DFT results

r2SCAN+rVV10 run on BrInO3Te (P2_1/c, No. 14) finished: mean Bader charge (In) = 1.93 e, mean Bader charge (Te) = 2.41 e, mean Bader charge (Br) = -0.59 e, mean Bader charge (O) = -1.25 e